- VBaTlF$_{6}$ (P3m1, trigonal): r2SCAN+U net magnetization 0.17 T
- ZnSrGe (P6$_{3}$/mmc, hexagonal): r2SCAN CIELAB lightness 76, CIELAB a* -5, b* (CIELAB color) 16, CIELAB chroma 17